Calculated properties

O_i near the a-HfO2/a-InGaZnO4 interface, 0.0 Å into the amorphous HfO2 from interface 1, bonded to 2 O at charge +2, bonded to 1 Ga + 1 Hf + 1 Zn at charge -2 | HISS (remark: one site in one model; includes a wider rearrangement of the stack; the defect moves or rebonds away from this site; its depth differs with its charge; the same calculation in HSE06 missed its lab check) | Hubbard U of the defect level, U_eff, with q = +1 as the middle charge state 0.14 eV
Ni2Al3 in P-3m1, no. 164, Pt impurity, rich limits set by the pure elements or spontaneous vacancies, ignoring other compounds | DFT (r2SCAN) (remark: this method missed its lab check) | activation energy for Ni-vacancy-mediated diffusion at equilibrium under Ni-rich conditions, referenced to the most stable site 4.84 eV | activation energy for Ni-vacancy-mediated diffusion at equilibrium under Al-rich conditions, referenced to the most stable site 3.24 eV
bilayer of GaSe-type Ga2SeTe (Te-Ga-Ga-Se from the bottom) on GaSe-type Ga2SeTe (Se-Ga-Ga-Te from the bottom) sliding from AbbA BaaB to AbbA CbbC stacking, sites lettered from the bottom, anions in capitals | DFT-LDA (remark: not checked against measurements) | lattice const. (fixed to the 1L value) 3.865 Å | activation energy for interlayer sliding from AbbA BaaB stacking 26.19 meV per unit cell | sliding barrier per area (out of AbbA BaaB stacking) 2.024 meV/Å² | energy barrier for layer sliding from AbbA CbbC stacking 11.83 meV per unit cell | peak interlayer shear stress (out of AbbA BaaB stacking) 401 MPa
SiCl4 adsorbed on Si-terminated tetragonal WSi2(112) precovered with 14.5 Si per nm², 1.24 nm² cell | optB88-vdW//rev-vdW-DF2 (remark: the same calculation in rev-vdW-DF2 missed its lab check on clean surfaces; an adsorbed state may be short-lived; the search may have missed a lower arrangement of the layer) | binding energy to the surface (negative if bound) -0.53 eV | adsorption energy relative to that on the clean surface (positive = destabilized) -0.01 eV
solid Ru(C5Me5)(CO)2Cl, molecular crystal, space group P-1, 2 formula units per primitive cell, an ordered model of a disordered crystal | rev-vdW-DF2 | crystal density 1.722 g/cc | wavenumber of the softest optical mode at Γ 31 1/cm
interstitial H atom beneath the W(110) surface, the most weakly bound atom of an adsorbed layer of 10.5 H atoms/nm² (6 per cell), with the others left on the surface, most stable site up to 2.15 Å deep | BEEF-vdW on rescaled rev-vdW-DF2 geometries (remark: the same calculation in rev-vdW-DF2 missed its lab check on pure metals) | energy with respect to surface-adsorbed H 1.36 eV
single interstitial Sn atom in a-Si4O5N2, charge +1, Fermi level at mid-gap, mean over cells' lowest sites | HSE06 on r2SCAN geometries (remark: not checked against measurements; a learned potential made the glass; charge or spin leaves the guest in some cells) | insertion energy relative to an isolated Sn atom -1.42 eV
free-standing HfO2 slab (parent phase: polar orthorhombic Pca21, orientation: (001), cation layers: 6), polar axis c, at -3% biaxial strain, with 1 × (OH⁻ added on the positive face and H⁺ added on the negative face) per 25 Å² cell | HSE06 on r2SCAN+rVV10 geometries (remark: not checked against measurements; rough, as the bare film leaves this phase) | reaction energy relative to the bare film per pair of charges added to the surfaces, with uptake of H2O (negative if favorable) 0.207 eV
N vacancy with added H and F near the interface of Si3N4 on the polar faces of GaN, 1.4 Å into the GaN from interface 1, the Ga face, (0001), of GaN against Si3N4 | TASK (remark: one site in one model; a metastable level in HSE06; the same calculation in HSE06 missed its lab check) | ε(+3/+2) − E_VBM, GaN 2.05 eV | ε(+2/+1) − E_VBM, GaN 1.43 eV
amorphous oxide of In and Zn in the atomic ratio 5:1, O atom (bonded to 3 In and 1 Zn; 2.83 Å from the defect) at an O vacancy holding one H (charge +1; as H on metal; the missing O was bonded to 3 In; nearest metals In at 1.9 Å, In at 2.0 Å, In at 2.1 Å, Zn at 3.5 Å and In at 3.5 Å) | DFT (r2SCAN) (remark: such values missed their lab check; a learned potential made the glass) | NQCC C_Q for ¹⁷O 2.64 MHz | electric field gradient asymmetry parameter 0.38
Sc-doped polar orthorhombic ZrO2 (Pca2₁) with Sc on 12.5% of cation sites and charge-compensating vacancies on 3.12% of O sites, (001) film at +2% biaxial strain, one quasi-random Zr28Sc4O62 cell, uniform polarization reversal with the polar and spacer layers swapping roles | HSE06 on r2SCAN+rVV10 geometries (remark: not checked against measurements; the polar phase is strongly distorted) | ferroelectric switching barrier 21.9 meV per formula unit
amorphous SiO2 with 4.1 OH per nm², reaction O-H* + O-GeMe3* → (O)2GeMe2* + CH4 (later ligand exchange; following O-H* + GeMe4 → O-GeMe3* + CH4; the grafted Ge is bonded to one O of the surface), 1.45 nm² cell | transition-state theory on RPBE//r2SCAN+rVV10 (remark: r2SCAN+rVV10 missed its lab check on barriers; one patch of a glass that a learned potential made) | log₁₀ k at 100 °C (barrier crossing, k in s⁻¹) -15.6 | log₁₀ k at 200 °C (barrier crossing, k in s⁻¹) -9.7 | log₁₀ k at 300 °C (barrier crossing, k in s⁻¹) -5.9 | log₁₀ k at 400 °C (barrier crossing, k in s⁻¹) -3.3